Calculated properties

Calculations on a neutral phosphorus-site vacancy (VP) (site 2 of 2) in Sn3P4 (space group R-3m) (28-atom host supercell) with DFT-PBEsol yield a density of states within about 0.4 eV of the Fermi level of 0.318 states/eV per atom. Calculations on W2TiMoTe8 (space group P3m1) with r²SCAN-L yield a density of states within about 0.4 eV of the Fermi level of 0.255 states/eV per atom. Calculations on neutral antisite vanadium on the silicon sublattice (9-fold site) in TaVSi (space group P-62m) (27-atom host supercell) with DFT (r2SCAN) (remark: doubtful) yield a density of states within about 0.4 eV of the Fermi level of 0.546 states/eV per atom, a spin polarisation near the Fermi level of -0.35 %, a net spin moment of the cell of 7.469 μB and a largest spin moment on one atom of 1.030 μB. With DFT (r2SCAN), we obtain for neutral antisite rhodium on the ruthenium sublattice (RhRu) in Ba2RuRhGe2 (space group P-4m2) (24-atom host supercell) a density of states within about 0.4 eV of the Fermi level of 0.547 states/eV per atom. With DFT (LDA), we obtain for Ba2PdCuAl6 (space group R-3m) a density of states within about 0.4 eV of the Fermi level of 0.316 states/eV per atom. With r²SCAN+D3(BJ)-ATM, we obtain for a neutral Hf vacancy in HfTaVC2 (space group R3m) (35-atom cell) a density of states within about 0.4 eV of the Fermi level of 0.462 states/eV per atom. Calculations on a neutral tin-site vacancy (VSn) in Y2SnN (space group R-3m) (28-atom host supercell) with vdW-DF-cx yield a density of states within about 0.4 eV of the Fermi level of 0.402 states/eV per atom. Calculations on an indium-for-tin substitution (InSn) in AgCu2SnSe4 (space group I-42m) (substituted fraction x = 1/4) with DFT-PBEsol yield a density of states within about 0.4 eV of the Fermi level of 0.514 states/eV per atom. Calculations on Sr2Pd4CuSi3 (space group P-4m2) with DFT-PBEsol yield a density of states within about 0.4 eV of the Fermi level of 0.510 states/eV per atom. Calculations on N substituting for C in Sc2RuAgC (space group P4/mmm) (1 in 6) with hybrid DFT (HSE06) yield a density of states within about 0.4 eV of the Fermi level of 0.390 states/eV per atom. Calculations on CoNi2Sb (space group P4/mmm) with HISS yield a density of states within about 0.4 eV of the Fermi level of 0.473 states/eV per atom. With DFT (LDA), we obtain for TaMo2 (space group P4/mmm) a density of states within about 0.4 eV of the Fermi level of 0.533 states/eV per atom. Calculations on a boron-for-nitrogen substitution (BN) in ZrMo2N3 (space group P6_3/mcm) (dopant: B, 5.56%) with DFT (r2SCAN) yield a density of states within about 0.4 eV of the Fermi level of 0.414 states/eV per atom. With mTASK, we obtain for a neutral silver-site vacancy (VAg) (site 3 of 4) in Au4Ag7Sb (space group C2/m) (36-atom host supercell) a density of states within about 0.4 eV of the Fermi level of 0.234 states/eV per atom. Calculations on TaPd2 (space group Immm) with r²SCAN+D3(BJ)-ATM yield a density of states within about 0.4 eV of the Fermi level of 0.554 states/eV per atom. Calculations on BaAuGe (space group P213) with DFT-PBEsol yield a density of states within about 0.4 eV of the Fermi level of 0.483 states/eV per atom. With rMS-RPBEl, we obtain for TiVGe (space group Pnma) a density of states within about 0.4 eV of the Fermi level of 0.637 states/eV per atom. With revTPSS, we obtain for PtSeTe (space group C2/m) a density of states within about 0.4 eV of the Fermi level of 0.347 states/eV per atom. With SOGGA, we obtain for a cadmium-for-aluminum substitution (Cd(Al)) in V2AlC MAX phase (substituted fraction x = 1/8) a density of states within about 0.4 eV of the Fermi level of 0.552 states/eV per atom. With TPSS, we obtain for a neutral carbon-site vacancy (VC) in Ta5CN4 (space group P-6m2) (40-atom host supercell) a density of states within about 0.4 eV of the Fermi level of 0.249 states/eV per atom. Calculations on NiAs-type IrSn (space group P63/mmc) with DFT (r2SCAN) yield a density of states within about 0.4 eV of the Fermi level of 0.394 states/eV per atom. With rVV10, we obtain for Ni substituting for Se (site 1 of 3) in HfSe3 (space group P21/m) (1 in 24) a density of states within about 0.4 eV of the Fermi level of 0.234 states/eV per atom. Calculations on a neutral Au-on-Ga antisite in Au3GaAl2 (space group P21/m) (24-atom cell) with hybrid DFT (HSE06) yield a density of states within about 0.4 eV of the Fermi level of 0.244 states/eV per atom. Calculations on a tin-for-titanium substitution (SnTi) (next to 3 C) in Ti5Al2C2N (space group R-3m) (substituted fraction x = 1/20) with vdW-DF-cx yield a density of states within about 0.4 eV of the Fermi level of 0.409 states/eV per atom.